Within r²SCAN+rVV10, the removal of one surface atom as GeH2(g) on Ge(100)-(2×1), with one H on each dimer atom, after adsorbing 1.6 HCl per nm² (1.28 nm² cell) (remark: not checked against measurements; a rebuilt layer, which a real surface needn't reach; an upper bound) is found to have a removal energy (at the easiest site found, with any ligands taken from the surface) of 3.99 eV. The band of the bend of OH bonded to Hf and Si (mixed with the Si-O stretch of O bonded to Hf and Si; one mode per cell) at the reacting site after the step O-H* + O-Hf(OH)3* → (O)2Hf(OH)2* + H2O (earlier: HfCl4 binds at O-H and loses Cl as HCl, then H2O replaces the grafted group's Cl with OH, releasing HCl (three times)) on a-SiO2 terminated by OH at an areal density of 4.1 nm⁻² (cell area 1.5 nm²) was studied in r²SCAN+rVV10 (remark: not checked against measurements; one small patch, and a learned potential made the glass; the product may have lower forms), where its infrared intensity (per cell, field normal to the surface) equals 22 km/mol. The reaction PH3(g) → PH2* + H* (dissociative adsorption; PH2 goes to the Al adatom and H to the N rest atom) at an adatom and the nearest rest atom (bare Al and bare N) on clean AlN(000-1) with a 2×2 Al-adatom reconstruction (1.00 nm² surface cell) was studied in ωB97M-V//r²SCAN+rVV10 (remark: not checked against measurements), where its adsorption energy before reaction (negative if bound) equals -1.08 eV and its reaction energy (from the separated reactants to the product) equals -3.08 eV. Within r²SCAN+rVV10, an O atom (bonded to C, and to Hf of the surface; O-C 1.17 Å, O-surface Hf 2.45 Å; one of 2 alike) of intact adsorbed dicobalt hexacarbonyl tert-butylacetylene on pristine (-111) facet of m-HfO2 (surface coverage 0.76 nm⁻²) (remark: at best metastable, as a reacted form is lower) is found to have a height above the adsorbate-free surface's top heavy atom of 1.3 Å. An N atom (bonded to 2 N, and to Co of the surface) of intact adsorbed benzotriazole on CoSi2(111) without adsorbates, its outer trilayer consisting of one Co plane between two Si planes (surface coverage 0.91 nm⁻²) was studied in PBEsol ΔSCF on r²SCAN+rVV10 geometries (remark: its lab check passed, but had no case like this), where its core-level N 1s binding energy (from the Fermi level, calibrated to one measured line) equals 400.71 eV. a bilayer of α-In2Se3-type Al2Te3 (fourfold side down) on α-In2Se3-type Al2Te3 (fourfold side up) in AcBbA CbBaC stacking (registry given bottom first, anions in caps) was studied in rev-vdW-DF2 (remark: not checked against measurements), where its calculated band gap equals 0.8 eV. The (B_Si–Sc_Si) defect complex in 4H-SiC (space group P63mc, no. 186) (4H polytype, charge -1, spin 1/2, on the hexagonal site of Si and the quasi-cubic site of Si, about Cs symmetry, nucleus: C with 1 B at 1.69 Å, 2 Si at 1.88 Å and 1 Sc at 2.15 Å, with the most spin) was studied in HSE06, where its isotropic ¹³C hyperfine coupling a equals 75.9 MHz, its axial ¹³C hyperfine coupling b (A∥ = a + 2b) equals 57.6 MHz, its net spin on the atom (in its Voronoi cell) equals 0.607 electrons, its net s spin on the atom (in its PAW sphere) equals 0.022 electrons and its net p spin on the atom (in its PAW sphere) equals 0.326 electrons. Within HSE06, a Zn atom (bonded to 5 O at 1.97 to 2.08 Å; bonded to the added O; 0.4 Å into the amorphous In3GaZn2O8 from the interface) at interstitial O (charge -2; 0.8 Å into the amorphous In3GaZn2O8 from the interface) in a stack of a-HfO2/a-In3GaZn2O8 stack (remark: one small model of the interface; includes a wider rearrangement of the stack) is found to have an intrinsic-atomic-orbital (IAO) charge of Zn (ground state) of 1.53 e. gaseous ZrH4 (name: zirconium tetrahydride) was studied in binary-encounter-Bethe (BEB) theory on G0W0 levels//ωB97X-D3(BJ) (remark: not checked against measurements), where its total electron-impact ionization cross section at 12 eV equals 0.361 Å², its total electron-impact ionization cross section at 15 eV equals 1.91 Å², its total electron-impact ionization cross section at 20 eV equals 3.90 Å², its total electron-impact ionization cross section at 30 eV equals 5.95 Å², its total electron-impact ionization cross section at 50 eV equals 7.08 Å² and its total electron-impact ionization cross section at 70 eV equals 7.11 Å². Within transition-state theory on HSE06-D3(BJ)//r²SCAN+rVV10, the reaction O-H* + (O)2SiCl2* → (O)3SiCl* + HCl (later ligand exchange; following O-H* + SiCl4 → O-SiCl3* + HCl and then O-H* + O-SiCl3* → (O)2SiCl2* + HCl; the grafted Si is bonded to two O of the surface) on hydroxylated Al2O3(0001) of the α phase, with 15.3 bridging OH groups per nm² (1.37 nm² supercell) (remark: r2SCAN+rVV10 missed its lab check on barriers; the products lie above the transition state) is found to have a log10 of the rate constant of crossing the barrier in s⁻¹ (100 °C) of 7.6, a log10 of the rate constant of crossing the barrier in s⁻¹ (200 °C) of 8.7, a log10 of the rate constant of crossing the barrier in s⁻¹ (300 °C) of 9.4 and a log10 of the rate constant of crossing the barrier in s⁻¹ (400 °C) of 9.8. Within r2SCAN, an O atom (bonded to 1 In and 3 Zn; to 2 In and 2 Zn without the defect; 2.82 Å from the defect) at an O vacancy (charge 0; the missing O was bonded to 1 In and 2 Zn; nearest metals Zn at 1.7 Å, In at 1.8 Å, Zn at 2.4 Å, In at 3.5 Å and In at 3.5 Å) in amorphous InZnO_x (In/Zn = 2/1) (remark: not checked against measurements; a learned potential made the glass; includes a lasting rearrangement of the glass; with the core hole its sign may differ) is found to have an initial-state O 1s binding-energy shift (relative to its element's mean in the defect-free film) of 0.02 eV and an initial-state O 1s binding-energy shift (relative to the same atom without the defect) of 0.25 eV. Within r²SCAN with a full core hole, an O atom (of a hydroxyl; neighbours Zn at 2.03 Å (which has 4 O), Zn at 2.11 Å (5 O), In at 2.18 Å (6 O); H at 0.983 Å; 0.98 Å from the defect) at interstitial H (charge +1; as a hydroxyl; nearest metals In at 2.5 Å, Zn at 2.5 Å, Zn at 2.5 Å, Ga at 2.9 Å and In at 3.2 Å) in amorphous In-Ga-Zn-O (In:Ga:Zn = 1:1:2) (remark: such values missed their lab check; a learned potential made the glass) is found to have a shift of the onset of the O K-edge absorption (relative to the same atom without the defect) of 2.14 eV and a shift of the centroid of the O K-edge absorption (relative to the same atom without the defect) of 0.54 eV. Within HSE06, an O atom (bonded to 2 Si at 1.59 to 1.60 Å with an angle of 154°; 4.3 Å from the defect's centre; 1.4 Å into the amorphous SiO2 from the interface at the N face (000-1) of GaN) at an O vacancy (charge 0; 1.3 Å into the amorphous SiO2 from the interface at the N face (000-1) of GaN) in a stack of SiO2 on polar GaN surfaces (remark: one small model of the interface) is found to have an intrinsic-atomic-orbital (IAO) charge of O (ground state) of -0.91 e. Within HSE06, the In_Sn defect in rutile SnO2 (charge +1, spin 1, about C2v symmetry, nucleus: Sn with 6 O at 2.05 to 2.08 Å, 4.79 Å from the atom with the most spin, mean of 4 alike) (remark: the isotropic part lacks core polarization) is found to have a principal ¹¹⁹Sn hyperfine value (smallest in size) of 7.67 MHz, a principal ¹¹⁹Sn hyperfine value (middle in size) of 9.00 MHz and a principal ¹¹⁹Sn hyperfine value (largest in size) of 9.11 MHz. Within LAK with a full core hole on r²SCAN geometries, an O atom (neighbours Zn at 1.95 Å (which has 3 O), Zn at 1.99 Å (4 O), Ga at 2.06 Å (5 O), Zn at 2.11 Å (5 O); 2.63 Å from the defect) at an O vacancy (charge +2; the missing O was bonded to 4 Zn; nearest metals Zn at 2.2 Å, Zn at 2.6 Å, Zn at 2.8 Å, Ga at 3.1 Å and Zn at 3.3 Å) in amorphous GaZnO_x (Ga/Zn = 1/2) (spectral broadening 1 eV, measured ZnO peak used as the energy calibration standard) (remark: not checked against measurements; a learned potential made the glass; includes a lasting rearrangement of the glass) is found to have a peak cross-section of the O K-edge absorption (1st of 3 peaks) of 1.15 Mb, a peak cross-section of the O K-edge absorption (2nd of 3 peaks) of 0.67 Mb and a peak cross-section of the O K-edge absorption (3rd of 3 peaks) of 0.42 Mb. Within r2SCAN, tetragonal VAl3 (space group I4/mmm, no. 139) (D0₂₂, [001] uniaxial-stress tension (transverse and shear stresses zero)) (remark: not checked against measurements; run without spin, though a magnetic state lies lower at the highest stress; approximate; only a few wavevectors were tested) is found to have a true stress at the first instability (an elastic one) of 29.9 GPa and an engineering tensile strain at the first instability of 17.3 %. Within spin-polarized r²SCAN+rVV10 on geometries relaxed without spin, a polar Pca2_1 Hf0.5Zr0.5O2(001) slab between two CoAl(110) electrodes held at the same potential (8 cation layers thick, ordered alloy, CsCl-type CoAl strained to match the film, abrupt interfaces, single domain, polarization relative to cubic fluorite) (remark: the same calculation in r2SCAN+rVV10 missed its lab check; the electrode is strained by up to 6.9%; sensitive to spin; includes any change in the interface's bonding) is found to have a change in the electron barrier on polarization switching (pointing away from the electrode minus toward it) of -1.28 eV. An O atom (bonded to 1 In, 1 Ga and 1 Zn at 1.88 to 2.08 Å) in amorphous In-Ga-Zn oxide (In:Ga:Zn = 1:3:2) (defect-free, quenched sample 8) was studied in r²SCAN with semicore states (remark: such values missed their lab check; a learned potential made the glass), where its quadrupole coupling C_Q of ¹⁷O equals 2.89 MHz. The band of the wag of SiH2 bonded to two O (mixed with the antisymmetric Si-O stretch of O bonded to Ga and Si; one mode per cell) at the reacting site after the step O-H* + O-SiH2(NHtBu)* → (O)2SiH2* + tBuNH2 (earlier: SiH2(NHtBu)2 binds at O-H and loses NHtBu as tBuNH2) on amorphous InGaZnO4 with 6.9 OH per nm² (1.2 nm² cell) was studied in PBEsol (remark: not checked against measurements; one small patch, and a learned potential made the glass; the product may have lower forms; rough, from few k-points), where its infrared intensity (per cell, summed over both in-plane directions) equals 310 km/mol. Within HISS, a V_N–F complex near the Al2SiO5/GaN(0001) interface (0.8 Å into the GaN from its (000-1) nitrogen-face interface with Al2SiO5 (interface 2)) (remark: one site in one model; shallow levels aren't counted; includes a wider rearrangement of the stack; its depth differs with its charge) is found to have a stable charge with the Fermi level at the VBM of GaN of 2 e and a stable charge with the Fermi level at the CBM of GaN of 0.00 e. Within LDA on r²SCAN+rVV10 geometries, a vacuum-separated Hf0.5Zr0.5O2 (001) slab containing 6 cation planes and constructed from the tetragonal structure (space group P42/nmc) (clean film at a biaxial strain of +1.5%, Hf planes alternating with Zr planes, indexed to a 3.6 × 3.6 × 5.2 Å bulk cell) (remark: not checked against measurements) is found to have an energy of the equally strained crystal that it was cut from relative to the bulk monoclinic (P21/c) phase without strain of 142.4 meV per cation. gaseous Co(MeCp)(C4H6) (name: (butadiene)(methylcyclopentadienyl)cobalt) was studied in B2GP-PLYP-D3(BJ)//ωB97X-D3(BJ) (remark: not checked against measurements; the double hybrid and the other functionals disagree; a ground state's spin is unsure; spin-contaminated), where its adiabatic electron affinity (the anion is rearranged) equals -0.88 eV. The reaction H2S(g) → S(surface) + H2(g) on Au(100) surface carrying 3.0 adsorbed sulfur atoms per nm², with no termination before adsorption (1.34 nm² surface cell) was studied in r²SCAN+rVV10 (remark: this method missed its lab check), where its mean reaction energy (from zero up to this coverage) equals -0.72 eV. Dissolved Si in V2N (space group P-31m) (rich limits set by the pure elements or spontaneous vacancies, ignoring other compounds) was studied in PBEsol on r²SCAN geometries (remark: not checked against measurements), where its equilibrium activation energy of diffusion as an interstitial, from its most stable site (V-rich) equals 3.65 eV and its equilibrium activation energy of diffusion as an interstitial, from its most stable site (N-rich) equals 5.34 eV.